crystal	symmetry	system	functional	specific surface energy [J/m2]
Cs2TiBrICl4	I4mm	(100) surface, 14.8 Å film	DFT-LDA	0.16